compound	space group	case	method	remark	result
Ba2CaScTi2O9	P-3m1	-	rMS-RPBEl	doubtful: the cell and its end members may not have kept one structure	energy of mixing from Ba3ScTi2O9 and Ca3ScTi2O9 in the P-3m1 structure 4.399 meV/atom
Mn3Al10	P63/mmc	-	LDA	-	density of states within about 0.4 eV of the Fermi level 0.596 states/eV per atom; spin polarisation near the Fermi level 8.43 %; largest spin moment on one atom 0.663 μB
SrLaCa2Au4Ga4	C2/m	-	SevenNet-0 (machine-learned potential)	-	bulk modulus 55 GPa
Fr2BeSe2	Ibam	aluminum dopant on a beryllium site, 1 in every 6 substituted	r2SCAN+D3(BJ)	-	substitution energy 1.13 eV